First-principles data

When Ir is calculated with DFT-HSE06 (remark: not checked against measurements), the ballistic conductance per area (across the (001) plane) is 1.93 ×10¹⁵ S/m², the ballistic conductance per area (across the (110) plane) is 1.92 ×10¹⁵ S/m², the ballistic conductance per area (across the (111) plane) is 1.79 ×10¹⁵ S/m² and the ballistic conductance per area (mean over all planes) is 1.92 ×10¹⁵ S/m². When HfIrGe [No. 62] (r2SCAN-relaxed structure, b < a < c) is calculated with DFT-HSE06, the ballistic conductance per area (across the (111) plane) is 0.376 ×10¹⁵ S/m².